Computed values

* NbP [Fm-3m]: DFT (PBEsol) density 6.510 g/cm³, mean distance to the nearest neighbour 2.509 Å, lattice constant a 5.019 Å, shortest distance from Nb to another atom 2.509 Å [expt.: NbP (tetragonal, I41md): density 6.5 g/cm³ (298 K)]
* TiMoRu3Ir3 [P4mm]: r2SCAN meta-GGA density 14.89 g/cm³, mean distance to the nearest neighbour 2.691 Å, lattice constant a 3.856 Å, lattice constant c 7.674 Å, mean distance from the Ir site to its 12 nearest neighbours 2.726 Å
* V6SnGe [Pm-3], +1.5% biaxial strain in the (001) plane: DFT (PBE) density 7.047 g/cm³, mean distance to the nearest neighbour 2.422 Å, shortest distance from V to its first shell of neighbours 2.289 Å, longest distance from V to its first shell of neighbours 3.027 Å, strain normal to the (001) plane -1.402 %
* ordered In0.5Ga0.5Te [Pmn21]: DFT (PBEsol) density 6.735 g/cm³, mean distance to the nearest neighbour 2.754 Å, lattice constant a 4.267 Å, lattice constant b 4.388 Å, lattice constant c 11.58 Å, mean distance from the Te site to its 3 nearest neighbours 2.884 Å
* rhombohedral LiNbO3 [R3c], starting from the R3c structure: DFT (PBEsol) density 4.673 g/cm³, mean distance to the nearest neighbour 1.917 Å, lattice constant a 5.133 Å, lattice constant c 13.81 Å, shortest distance from Nb to another atom 1.884 Å [expt.: density 4.628 g/cm³ (ilmenite, single crystal), a = 5.148, c = 13.863 Å (hexagonal axes)]
* BaCuPbO4 [I4mm]: DFT (PBEsol) density 8.155 g/cm³, mean distance to the nearest neighbour 2.110 Å, lattice constant a 3.913 Å, lattice constant c 12.55 Å, mean distance from the Ba site to its 9 nearest neighbours 2.750 Å
* Pb2SiC [R3m]: DFT-LDA density 8.236 g/cm³, mean distance to the nearest neighbour 2.195 Å, lattice constant a 3.553 Å, lattice constant c 25.14 Å, mean distance from the Pb site to its first shell of neighbours 2.759 Å
* HfSTe [R3m]: PBE+D3(BJ) density 7.385 g/cm³, mean distance to the nearest neighbour 2.660 Å, lattice constant a 3.661 Å, lattice constant c 19.65 Å, mean distance from the Hf site to its 6 nearest neighbours 2.723 Å